Calculated properties

low-density amorphous structure of InGaZnO4 at 5.53 grams per cubic centimetre, H atom (neighbours In at 1.72 Å (which has 4 O); nearest O at 2.66 and 2.71 Å) at interstitial H (charge -1; as H on metal; nearest metals In at 1.7 Å, Ga at 2.9 Å, In at 2.9 Å, Ga at 3.4 Å and Ga at 3.5 Å) by HSE06 on r2SCAN geometries (remark: such values missed their lab check, which had only other elements; a learned potential made the glass; usually not the lowest form at this charge; includes a lasting rearrangement of the glass) => ²H C_Q 0.063 MHz, quadrupolar asymmetry parameter η_Q 0.01